First-principles data

Al1 Si1 Y2 [Pmc2₁, #26]; r2SCAN; Y 4d partial density of states at the Fermi level per eV per Y atom: 0.57; Al 3p partial density of states at the Fermi level per eV per Al atom: 0.21; Si 3p partial density of states at the Fermi level per eV per Si atom: 0.095
EuPd2P2 [I4/mmm]; r2SCAN; Eu 5d partial density of states at the Fermi level per eV per Eu atom: 0.27; Eu 4f partial density of states at the Fermi level per eV per Eu atom: 0.94; Pd 4d partial density of states at the Fermi level per eV per Pd atom: 0.27; P 3p partial density of states at the Fermi level per eV per P atom: 0.28
Ag1 Bi1 S4 Sn2 [P2/m, #10]; r2SCAN; Ag 4d partial density of states at the Fermi level per eV per Ag atom: 0.042; Bi 6s partial density of states at the Fermi level per eV per Bi atom: 0.002; Bi 6p partial density of states at the Fermi level per eV per Bi atom: 0.063; Sn 5s partial density of states at the Fermi level per eV per Sn atom: 0.045; Sn 5p partial density of states at the Fermi level per eV per Sn atom: 0.027; S 3p partial density of states at the Fermi level per eV per S atom: 0.056
La6 Sb1 Se3 Sn2 [C2/m, #12]; r²SCAN+rVV10; Se 4p partial density of states at the Fermi level per eV per Se atom: 0.042
CaScHfPt2 [I-4m2]; r2SCAN; Ca 3d partial density of states at the Fermi level per eV per Ca atom: 0.42; Sc 3d partial density of states at the Fermi level per eV per Sc atom: 0.83; Hf 5d partial density of states at the Fermi level per eV per Hf atom: 1.25; Pt 5d partial density of states at the Fermi level per eV per Pt atom: 0.12
Co1 Fe1 Sc1 Si2 [I4̄m2, #119]; r2SCAN; Sc 3d partial density of states at the Fermi level per eV per Sc atom: 0.49; Fe 3d partial density of states at the Fermi level per eV per Fe atom: 0.76; Co 3d partial density of states at the Fermi level per eV per Co atom: 0.41; Si 3p partial density of states at the Fermi level per eV per Si atom: 0.12
MgZn2-type Na₂Ba; r2SCAN; Ba 5d partial density of states at the Fermi level per eV per Ba atom: 1.13
Fe1 Rh1 V1 Zn1 [F4̄3m, #216]; r2SCAN; V 3d partial density of states at the Fermi level per eV per V atom: 0.45; Fe 3d partial density of states at the Fermi level per eV per Fe atom: 0.92; Rh 4d partial density of states at the Fermi level per eV per Rh atom: 0.35; Zn 3d partial density of states at the Fermi level per eV per Zn atom: 0.015
In1 Mg2 Pd2 [P4/mbm, #127]; r2SCAN; Pd 4d partial density of states at the Fermi level per eV per Pd atom: 0.17; In 5s partial density of states at the Fermi level per eV per In atom: 0.10; In 5p partial density of states at the Fermi level per eV per In atom: 0.65
Nb1 Si1 Ta1 [Fmmm, #69]; r2SCAN; Ta 5d partial density of states at the Fermi level per eV per Ta atom: 0.61; Nb 4d partial density of states at the Fermi level per eV per Nb atom: 0.72; Si 3p partial density of states at the Fermi level per eV per Si atom: 0.053
Ni5PdGa2 [Pbam]; r2SCAN; Ni 3d partial density of states at the Fermi level per eV per Ni atom: 0.64; Pd 4d partial density of states at the Fermi level per eV per Pd atom: 0.24; Ga 4s partial density of states at the Fermi level per eV per Ga atom: 0.13; Ga 4p partial density of states at the Fermi level per eV per Ga atom: 0.15
Ge4 Ir3 Ru1 Y2 [P4̄m2, #115]; r2SCAN; Y 4d partial density of states at the Fermi level per eV per Y atom: 0.60; Ru 4d partial density of states at the Fermi level per eV per Ru atom: 0.48; Ir 5d partial density of states at the Fermi level per eV per Ir atom: 0.36; Ge 4s partial density of states at the Fermi level per eV per Ge atom: 0.040; Ge 4p partial density of states at the Fermi level per eV per Ge atom: 0.28
Ag2 Al1 Se4 Sr1 [I222, #23]; r²SCAN+rVV10; Ag 4d partial density of states at the Fermi level per eV per Ag atom: 0.28; Sr 4d partial density of states at the Fermi level per eV per Sr atom: 0.049; Al 3p partial density of states at the Fermi level per eV per Al atom: 0.040; Se 4p partial density of states at the Fermi level per eV per Se atom: 0.47
Al9 La1 Mn2 [P6/mmm, #191]; r2SCAN; La 5d partial density of states at the Fermi level per eV per La atom: 0.25; La 4f partial density of states at the Fermi level per eV per La atom: 0.13; Mn 3d partial density of states at the Fermi level per eV per Mn atom: 0.80; Al 3p partial density of states at the Fermi level per eV per Al atom: 0.17
In3 Pd2 Sr2 [C2/m, #12]; r2SCAN; Sr 4d partial density of states at the Fermi level per eV per Sr atom: 0.40; Pd 4d partial density of states at the Fermi level per eV per Pd atom: 0.19; In 5s partial density of states at the Fermi level per eV per In atom: 0.046; In 5p partial density of states at the Fermi level per eV per In atom: 0.52
PtCu4Au4 [I4/mmm]; r2SCAN; Pt 5d partial density of states at the Fermi level per eV per Pt atom: 0.22; Cu 3d partial density of states at the Fermi level per eV per Cu atom: 0.11; Au 5d partial density of states at the Fermi level per eV per Au atom: 0.073
Cu1 Pt4 S8 [R3̄m, #166]; r2SCAN; Cu 3d partial density of states at the Fermi level per eV per Cu atom: 0.12; Pt 5d partial density of states at the Fermi level per eV per Pt atom: 0.20; S 3p partial density of states at the Fermi level per eV per S atom: 0.13
Mg3 Rh3 Sn1 [R3̄m, #166]; r2SCAN; Rh 4d partial density of states at the Fermi level per eV per Rh atom: 0.14; Sn 5s partial density of states at the Fermi level per eV per Sn atom: 0.009; Sn 5p partial density of states at the Fermi level per eV per Sn atom: 0.31
Cu3 Ga5 Y2 [Ibam, #72]; r2SCAN; Y 4d partial density of states at the Fermi level per eV per Y atom: 0.72; Cu 3d partial density of states at the Fermi level per eV per Cu atom: 0.11; Ga 4s partial density of states at the Fermi level per eV per Ga atom: 0.035; Ga 4p partial density of states at the Fermi level per eV per Ga atom: 0.27
Ba1 Ca1 Ga1 [P4/nmm, #129]; r2SCAN; Ba 5d partial density of states at the Fermi level per eV per Ba atom: 0.83; Ca 3d partial density of states at the Fermi level per eV per Ca atom: 0.50; Ga 4s partial density of states at the Fermi level per eV per Ga atom: 0.007; Ga 4p partial density of states at the Fermi level per eV per Ga atom: 1.62
Ca1 P2 Pt1 [P2/m, #10]; r2SCAN; Ca 3d partial density of states at the Fermi level per eV per Ca atom: 0.072; Pt 5d partial density of states at the Fermi level per eV per Pt atom: 0.034; P 3p partial density of states at the Fermi level per eV per P atom: 0.056
CaIn7 [Fm-3m]; r2SCAN; Ca 3d partial density of states at the Fermi level per eV per Ca atom: 0.41; In 5s partial density of states at the Fermi level per eV per In atom: 0.14; In 5p partial density of states at the Fermi level per eV per In atom: 0.35
Cr1 Ni1 Pd2 [P4/mmm, #123]; r2SCAN; Cr 3d partial density of states at the Fermi level per eV per Cr atom: 1.13; Ni 3d partial density of states at the Fermi level per eV per Ni atom: 1.28; Pd 4d partial density of states at the Fermi level per eV per Pd atom: 0.58
Cu5Ge2Te7 [C2]; r²SCAN+rVV10; Cu 3d partial density of states at the Fermi level per eV per Cu atom: 0.22; Ge 4s partial density of states at the Fermi level per eV per Ge atom: 0.014; Ge 4p partial density of states at the Fermi level per eV per Ge atom: 0.052; Te 5s partial density of states at the Fermi level per eV per Te atom: 0.006; Te 5p partial density of states at the Fermi level per eV per Te atom: 0.35